Simulation summary

According to PBE, β-quartz silica has a formation energy of -2.80 eV per atom. Experiment gives SiO2 (cristobalite) a formation enthalpy of -909.5 kJ/mol, or -3.142 eV/atom (298 K).

According to rev-vdW-DF2, As_Se in ordered WS1.5Se0.5 (space group P3m1) (1 in 4) has a lattice constant a of 3.204 Å, a lattice constant c of 12.51 Å, a mean distance from the doped site to its 3 nearest neighbours of 2.567 Å and a change in volume per atom of -0.353 %.

According to PBEsol, v_C⁰ (next to 2 V and 4 Zr) in VZrC2 (space group P4/mmm) (under +1.5% of biaxial strain in the (001) plane, 32-atom cell) has a density of states within about 0.4 eV of the Fermi level of 0.436 states/eV per atom.

At the MACE-MPA-0 (machine-learned potential) level, L12 PtFe3(111) surface (4.2 Å film) shows a surface energy of 1.79 J/m².

At the EAM (force field) level, L10 FeNi(110) surface (space group P4/mmm) (7.0 Å film) shows a surface energy of 1.70 J/m².

At the PBEsol level, the (001) surface of monoclinic HfO2 (space group P21/c) (7.8 Å film) shows an ionization potential of 7.25 eV.

According to LDA, N_C⁰ in Ti2CN (space group R-3m) (28-atom cell, from the pure elements) (remark: doubtful: it includes the strain energy of another functional's geometry) has a formation energy of -2.58 eV.

At the HSE03 level, ordered Hg0.25Mg0.75S0.75Se0.25(11-20) surface (space group P3m1) (10.3 Å film) shows a calculated smallest direct gap of 2.563 eV.

According to PBEsol, Sb_Si (site 4 of 4) in ordered Zr0.5Ti0.5Si2 (space group Amm2) (1 in 20) has a lattice constant a of 3.630 Å, a lattice constant b of 3.625 Å, a lattice constant c of 14.11 Å, a mean distance from the doped site to its 10 nearest neighbours of 2.829 Å and a change in volume per atom of 2.247 %.

According to HSE06@PBE, the (010) surface of PbSO3 (space group P21/m) (10.6 Å film) has an ionization potential of 6.91 eV.

At the MACE-MPA-0 (machine-learned potential) level, O_P (next to 3 Al and 1 Ga) in ordered Ga0.5Al0.5P (space group P3m1) (1 in 18) shows a substitution energy of -2.25 eV.

At the PBE level, Pb3Ba(0001) surface (space group R-3m) (14.2 Å film) shows a density of states within about 0.2 eV of the Fermi level of 0.444 states/eV per atom.